We ran DFT-r2SCAN on YB4 (100) in P4/mbm (14.0 Å film) and found that its E_vac − EF is 3.78 eV. Experiment gives YB4 (phase not stated) a work function of 3.45 eV (1890 K, effective work function, approximate, thermionic emission).